First-principles data

* neutral Ca atom interacting with a neutral Ge atom in vacuum, most stable electronic state found within the spin-unrestricted approach: scalar-relativistic Hartree-Fock (remark: unlike r2SCAN's) twice the total spin projection (2S_z) at 0.25 Å 4, twice the total spin projection (2S_z) at 0.9 Å 4, twice the total spin projection (2S_z) at 1.8 Å 2